Computed values

r²SCAN run on Zr on Ti's site in amorphous Ti35Al15N50, mean over sites (remark: not checked against measurements; a learned potential made the glass; some hops don't start from their lowest state; only 2 sites gave a value; sites were chosen for an easy hop of the host's atom) finished: solute–vacancy binding energy for an adjacent Ti vacancy (positive = attraction) = 0.16 eV, difference in vacancy-mediated diffusion activation energy from Ti self-diffusion, taken as barrier difference less vacancy binding energy = -0.49 eV